{"formula": "cubic boron arsenide", "sg": "F-43m", "case": "B-site Mn, net spin moment: 3 μB for charge +1, 4 μB for charge 0", "xc": "HISS", "remark": "may be a broken-symmetry spin state; such values missed their lab check", "vertical emission energy for radiative electron capture at charge state +1 [eV]": 1.99, "vertical photoionization energy for hole emission from charge state +1 [eV]": 0.16}
{"formula": "beta-Ga2O3", "sg": "C2/m", "case": "Zn on Ga's site, on the Ga site with 4 O neighbours at a mean 1.84 Å, net spin 1 μB at charge 0 and 0 μB at charge -1, in a metastable form at charge -1", "xc": "HISS", "remark": "the host also self-traps holes; such values missed their lab check", "vertical emission energy for radiative hole capture at charge state -1 [eV]": 0.31, "vertical photoionization energy for hole emission from charge state 0 [eV]": 3.15}